CsPaCl5 (C2/c) by r2SCAN+rVV10 → net spin moment 0.00 Bohr magnetons per atom
hexagonal B2 Rh9 Sn3 Y3 (P-62m, no. 189) by r²SCAN → mean imaginary dielectric constant ε₂ due to interband transitions at wavelengths of 800 to 2500 nm 32
SrLa4Sb5 (Immm) by r2SCAN+rVV10 → Drude plasma energy ħΩ_p 2.19 eV, r.m.s. Fermi speed 3.48 ×10⁵ m/s, product of electrical resistivity ρ and carrier mean free path λ 39.6 ×10⁻¹⁶ Ω m², lowest Drude plasma frequency 1.83 eV, plasma frequency along the direction where it is highest 2.36 eV, resistivity–mean free path product along the best axis 34.0 ×10⁻¹⁶ Ω m²
rhombohedral As1 Be1 Ca1 H1 (R-3m, no. 166) by r²SCAN → ab-plane hole mass 0.35 m₀, mh* (∥ c) 0.86 m₀
monoclinic Bi3 Br1 Se4 (C2/m, no. 12) by r2SCAN+rVV10 shifted to the HSE06 gap → refractive index at 589 nm in a direction 57° from the a axis 3.72, n(589 nm) at 32° from c 4.55, refractive index along the b axis at 589 nm 4.63
Rb3Bi(PO4)2 (P-3m1) by r²SCAN → energy separation ΔE to the next valence band 0.23 eV
AgNbTeO6 (P-31c) by r²SCAN → conduction-band density-of-states effective mass 1.1 m₀, effective density of states in the conduction band at 300 K 2.8e+19 cm^-3, energy separation between the two lowest conduction bands 0.00 eV, valence-band hole effective mass 2.0 m₀, effective hole mass for density of states calculations 4.2 m₀, valence-band effective DOS at 300 K 2.2e+20 cm^-3
orthorhombic Bi1 O3 Sc1 (Pnma, no. 62) by HSE06 → computed minimum direct band gap 4.06 eV, computed band-gap energy (incl. SOC) 3.62 eV, computed Eg^dir (with SOC) 3.77 eV
orthorhombic Ba1 Np2 S4 (Cmcm, no. 63) by r2SCAN+rVV10 → mean Ba Bader volume 26.4 Å^3, mean Np Bader volume 21.1 Å^3, mean S Bader volume 30.3 Å^3
orthorhombic Al1 Fe1 Hf1 (Imma, no. 74) by r²SCAN → lightness (L*) 78, a* coordinate in CIELAB color space 1, CIELAB b* 2, C*ab 2
orthorhombic Cs2 Nb1 Ni1 S4 (Fddd, no. 70) by r2SCAN+rVV10 → E_form -1.26 eV atom⁻¹
monoclinic As1 S1 Sc4 Te2 (P2/m, no. 10) by r²SCAN → Re(ε) at 633 nm 1.9, imaginary part of the dielectric constant at a wavelength of 633 nm 10
Ti2Co2Pt (Cmcm) by r²SCAN → shortest Ti–Co bond length 2.40 Å, shortest Ti–Pt bond length 2.71 Å
monoclinic Cu2 K2 S4 Th1 (C2/m, no. 12) by r²SCAN → G 20.9 GPa, Young's modulus E 53.6 GPa, negative ratio of transverse to axial strain 0.28, D_calc 4.51 g/cc, bulk modulus 40.6 GPa, elastic anisotropy (universal index) 1.5
orthorhombic Al1 Ir1 Rh1 Y2 (Imm2, no. 44) by r²SCAN → E_form -0.97 eV atom⁻¹
orthorhombic Mg1 Rh5 Sc6 (Immm, no. 71) by r²SCAN → E_form -0.87 eV atom⁻¹